{"compound": "bare In₀.₅Ga₀.₅As(110) surface", "system": "surface As atom (bonded to Ga and 2 In, and to Si of the adsorbate; 0.4 Å below the adsorbate-free surface's top heavy atom) beside reacted SiH2I2 (split into H2ISi (on As) and I (on In)), coverage = 0.69/nm2", "method": "r²SCAN ΔSCF on r²SCAN+rVV10 geometries", "remark": "its lab check passed, but had no case like this; the alloy is an ordered stand-in; its calibration, in a metal, may not carry over; other products may be lower", "core-level As 3d5/2 binding energy (from the vacuum level of the adsorbate-free surface, calibrated to one measured line) [eV]": 46.00}